KSr$_2$O$_6$I (R$\bar{3}$, No. 148) was studied in DFT (PBEsol), where its calculated E$_g$ equals 2.74 eV.
Within PET-MAD-S 1.6+D3(BJ) (machine-learned potential), 1T-tin(IV) sulfide is found to have an average volume per atom of 22.9 Å³/atom.
WAgGa2 (P4/mmm) was studied in DFT (PBEsol) (remark: doubtful), where its ⟨v$_F$⟩ equals 6.225 10⁵ m/s.
tetragonal KN3 (I4/mcm) (-3% uniaxial strain along [100], other dimensions held) was studied in r2SCAN meta-GGA, where its min. optical phonon freq. at Γ (imag. as negative) equals 104.5 cm⁻¹, its orientationally averaged electronic relative permittivity ε$_r$,∞ equals 2.522 and its mean long-wavelength refractive index equals 1.588. Measurements on unstrained KN3 (I4/mcm) find an electronic permittivity of 2.3.
ZrPt$_2$S$_2$Se$_4$ (P3m1, No. 156) was studied in rVV10 (remark: without LO-TO splitting), where its highest Γ-point phonon frequency equals 299 cm⁻¹.
Ca2PbSb2 (Immm) was studied in optB86b-vdW, where its calculated E$_g$ equals 0.00 eV.
Pb4HgSe3Te2 (R3m) was studied in TASK (remark: doubtful: the cells may differ in a second way, such as a distortion that only some of them made, so their differences needn't come from the stated change), where its calculated direct gap E$_g$,dir equals 1.164 eV.
Na$_2$TeF$_6$ (P$\bar{3}$1m, No. 162) was studied in r2SCAN meta-GGA, where its average volume per atom equals 14.4 Å³/atom.
Ti$_3$W$_2$Si$_2$C$_7$ (R3m, No. 160) was studied in AM05 (remark: doubtful: it includes the strain energy of another functional's geometry), where its enthalpy of formation equals 0.14 eV per atom.
Within SevenNet-0 (machine-learned potential), Ag$_2$HgSiO$_4$ (I$\bar{4}$2m, No. 121) (remark: without LO-TO splitting) is found to have a highest Γ-point phonon frequency of 789 cm⁻¹.
Within PET-OMAD-S (machine-learned potential), Lu6In2O (Fm-3m) (remark: without LO-TO splitting) is found to have a highest Γ-point phonon frequency of 296 cm⁻¹.
ordered Mo$_{1.5}$W$_{0.5}$N (Pmm2, No. 25) was studied in HSE06 hybrid DFT, where its electronic DOS in a window of about ±0.2 eV centered on the Fermi energy equals 0.282 states/eV per atom.
Within PBEsol+D3(BJ)+U, ordered BeMgSe$_{1.5}$Te$_{0.5}$ (R3m, No. 160) is found to have a m$_e$* of 0.37 m0.
wurtzite zinc(II) oxide (P6$_3$mc, No. 186) (+1% [11$\bar{2}$0] uniaxial strain) was studied in r2SCAN meta-GGA, where its total energy per atom referenced to zero strain equals 0.433 meV per atom and its applied uniaxial stress (σ > 0 for tension) equals 1.178 GPa.
Within BEEF-vdW, TiWSSe$_3$ (P3m1, No. 156) is found to have an electronic DOS in a window of about ±0.2 eV centered on the Fermi energy of 0.347 states/eV per atom.
Hf2W2N3 (Imm2) was studied in MACE-MPA-0 (machine-learned potential), where its min. optical phonon freq. at Γ (imag. as negative) equals 65.15 cm⁻¹.
Ti$_6$Ga$_2$N (P$\bar{3}$m1, No. 164) was studied in vdW-DF2, where its enthalpy of formation equals -0.59 eV per atom.
Na2LaO6I (R-3) (-2% biaxial strain in the (11-20) plane) was studied in DFT (PBEsol), where its min. optical phonon freq. at Γ (imag. as negative) equals 107.0 cm⁻¹, its orientationally averaged electronic relative permittivity ε$_r$,∞ equals 3.735 and its mean long-wavelength refractive index equals 1.933.
Within r2SCAN meta-GGA, TeSe$_3$O (P1, No. 1) is found to have a min. optical phonon freq. at Γ (imag. as negative) of 35.55 cm⁻¹.
Within r2SCAN meta-GGA, Ti6CSb (R-3) is found to have a phonon-limited in-plane resistivity ρ$_{ab}$ at 300 K of 66.94 μΩ cm, a phonon contribution to the c-axis resistivity at 300 K of 63.90 μΩ cm, an electron-phonon coupling strength λ of 0.284 and an electronic mean free path at T = 300 K of 4.049 nm.
Within AM05, ordered AlP$_{0.5}$As$_{0.5}$ (R$\bar{3}$m, No. 166) (remark: doubtful: it includes the strain energy of another functional's geometry) is found to have an enthalpy of formation of -0.19 eV per atom.
Within DFT (PBEsol), B2 RhMn is found to have a magnetization M of 2.02 μB/atom.
TiNH (F-43m) was studied in HSE06 hybrid DFT, where its calculated E$_g$ equals 1.28 eV.
BaNb2O6 (Pbam) was studied in DFT (PBEsol), where its m$_e$* equals 0.92 m0.